DFT-HSE06 gives S-site P (site 2 of 5) in a sheet of ZrSn4S10 (zirconium tin sulfide) (1 in 20) (remark: doubtful: it includes the strain energy of another functional's geometry) a substitutional energy of 2.33 eV.
DFT-HSE06 predicts that the (11-20) face of MgZr2N (magnesium zirconium nitride) (R3m) (8.2 Å film) has an electronic DOS in a window of about ±0.2 eV centered on the Fermi energy of 0.586 states/eV per atom.
DFT-r2SCAN predicts that a neutral Ir vacancy in Ti3Ir (Fm-3m) (32-atom cell, Ir-rich) has a ΔE_f of 5.46 eV.
DFT-PBEsol gives the (100) face of intermetallic PdAg5 (Cmmm) (6.1 Å film) an electronic DOS in a window of about ±0.2 eV centered on the Fermi energy of 0.316 states/eV per atom.
MS-B86bl predicts that Rb-site Cs in Rb2PtH6 (rubidium platinum hydride) (Fm-3m) (1 in 16) (remark: doubtful: it includes the strain energy of another functional's geometry) has a substitutional energy of 0.04 eV.
DFT-r2SCAN predicts that the (110) surface of Ta2WC3 (I4/mmm) (8.8 Å film) has a mean nearest-neighbour (NN) spacing of 2.126 Å, a vertical distance between the film's topmost and bottommost nuclei of 6.914 Å and a smallest interatomic separation of 2.052 Å.
DFT-HSE06 gives the (110) face of Y5Bi4Se (yttrium bismuth selenide) (I4/m) (6.9 Å film) an electronic DOS in a window of about ±0.2 eV centered on the Fermi energy of 0.375 states/eV per atom.
PET-OMAD-S (machine-learned potential) predicts that V2W6Sn (Immm) has a V/N of 15.6 Å^3/atom.
optB88-vdW gives the (110) face of intermetallic Hf2MnRh (P4/mmm) (11.2 Å film) an electron work function of 3.96 eV.
BEEF-vdW predicts that Ba-site K (site 1 of 2) in Ba3LaTe4 (barium lanthanum telluride) (Cmmm) (1 in 12) (remark: doubtful: it includes the strain energy of another functional's geometry) has a substitutional energy of 0.54 eV.
DFT-PBEsol predicts that Mg2Cd2S3Te (Cmmm) has a lattice parameter along the a axis of 7.780 Å, a length of lattice vector b of 11.02 Å and a cell parameter along the c axis of 3.865 Å.
DFT-r2SCAN predicts that P-site Sb in V5P3 (vanadium phosphide) (P63/mcm) (1 in 12) has a substitutional energy of 3.42 eV.
B3LYP gives calcium orthostannate (Pbam) a calculated max. energy gap near E_F of 4.819 eV and a calculated energy gap between occupied and unoccupied states of 4.819 eV. Experimentally, it has a band gap of 5.05 eV.
SevenNet-l3i5 (machine-learned potential) gives a neutral Al-on-Ag antisite (site 3 of 3) in intermetallic Sr2Ag4In3Al (P-4m2) (30-atom cell, from the pure elements) a ΔE_f of 0.06 eV.
DFT-r2SCAN gives Ga-site Ge (site 2 of 2) in Ga3B4P7 (I-4m2) (16.7% Ge) a lattice parameter along the a axis of 3.441 Å, a cell parameter along the c axis of 35.47 Å, an average of the 4 shortest interatomic distances from the doping site of 2.305 Å and a change in average atomic volume of -0.321 %.
MACE-MPA-0 (machine-learned potential) predicts that WRuNiSi3 (R3m) has a bulk modulus B_0 of 161 GPa.